Calculated properties

| Compound | Case | Method | Remark | Result |
|---|---|---|---|---|
| a-SiO₂ with a surface OH coverage of 4.1 per nm² | reaction O-H* + Mo(PhEt)2 → O-Mo(PhEt)(PhEt·H)* (Mo(PhEt)2 = bis(ethylbenzene)molybdenum) at a full inhibitor layer of acetic acid (bound by AcOH + OH* → C2H3O2* + H2O; 3.4 per nm²), less one molecule per cell,, A = 1.45 nm², P = 10 Pa | transition-state theory on rev-vdW-DF2//r2SCAN+rVV10 | not checked against measurements; a structure isn't fully relaxed; an unconfirmed saddle; one patch of a glass that a learned potential made; the slab has a lower form; with estimated vibrations | log10 of the first-order rate constant for reaction of the adsorbed species, in s⁻¹, at 250 °C -6.3 |
| bare HfO₂(1̄11) slab of the monoclinic polymorph | reaction HfCl3* → HfCl2* + Cl* (further dissociation; following HfCl4 → HfCl3* + Cl*; the grafted Hf is bonded to two O of the surface), 1.31 nm² slab cell | r2SCAN+rVV10 | - | q_Bader of the reacting O atom at the TS -1.39 e; q_Bader of the reacting Cl atom at the TS -0.73 e |
| SiF₃CH₃ on the Si-terminated tetragonal MoSi₂(112) surface at an initial F coverage of 14.5 atoms/nm² | simulation cell of 1.24 nm² in the surface plane | r2SCAN+rVV10//rev-vdW-DF2 | the same calculation in rev-vdW-DF2 missed its lab check on clean surfaces; the surface itself rearranges; the layer rearranges into a lower form than its reference; an adsorbed state may be short-lived; may include a further rebuilding of the surface | binding energy to the surface (negative if bound) -0.52 eV; coverage-induced change in adsorption energy from the clean surface (positive if weaker) -0.18 eV |
| low-density amorphous InGaZnO₄ (5.53 g/cm³) | O atom (bonded to 1 In, 2 Ga and 1 Zn; 3.46 Å from the defect) at interstitial H (charge -1; as H on metal; nearest metals In at 1.7 Å, Ga at 2.9 Å, In at 2.9 Å, Ga at 3.4 Å and Ga at 3.5 Å) | DFT (r2SCAN) | such values missed their lab check; a learned potential made the glass; usually not the lowest form at this charge; includes a lasting rearrangement of the glass | ¹⁷O quadrupolar coupling constant C_Q -2.25 MHz; η_Q 0.73 |
| gas-phase reaction Ta(vinyl)F4 → TaF4 + vinyl | - | a collision-limit estimate on PBE0-D3(BJ) | not checked against measurements | upper-limit estimate of log10(k_∞ / s⁻¹) at T = 200 °C -15.9; upper-limit estimate of log10(k_∞ / s⁻¹) at T = 300 °C -9.8; upper-limit estimate of log10(k_∞ / s⁻¹) at T = 400 °C -5.5 |
| gallium mononitride | Pt substituting for Ga, total magnetic moment 3 μB for q = 0 and 2 μB for q = -1 | HISS | such values missed their lab check | photoluminescence linewidth at 0 K for recombination of a valence-band hole with the defect in charge state -1 0.36 eV |
| N at the Cu/β-Si₃N₄ coincidence phase boundary, (111) plane of Cu against (0001) plane of β-Si₃N₄ | areal solute density 1/0.50 nm⁻², commensurate 9:1 surface cells, θ = 0°, ε(Si₃N₄) = -0.3%, -0.3% | DFT (r2SCAN) | this method missed its lab check; an idealized interface, with no sites tried inside the Si3N4; may not be fully relaxed; the conductor would break within itself first; the fracture surfaces are metastable; includes a transfer of charge that parted faces wouldn't have | Rice-Wang change in work of separation per solute atom, solute on the Si₃N₄ fracture surface (negative if embrittling) 0.76 eV; ΔW_sep/A, solute on the Si₃N₄ fracture surface 0.24 J m-2 |
| an O vacancy near the interface of amorphous Al2O3 on amorphous InGa3Zn2O8 | 2.4 Å into the amorphous InGa3Zn2O8 from interface 1, at a site bonded to 2 Ga + 2 Zn | DFT (r2SCAN) | one site in one model; a metastable level in HSE06; the glass itself may hold the carrier; includes a wider rearrangement of the stack; not converged with the cell's size; the same calculation in HSE06 missed its lab check | ε(+1/0) − E_VBM, a-InGa₃Zn₂O₈ 1.51 eV |